## Zr3Ir2AuZn3 (P-62m)
r²SCAN results
average imaginary part of the interband relative permittivity (800–2500 nm): 44